Within HSE06, BeTl₂TiTe₄ (Fmm2) is found to have a theoretical smallest direct gap of 0.770 eV.

FeBr3 (R-3) (at 0.5 GPa) was studied in LDA, where its theoretical smallest direct gap equals 0.419 eV.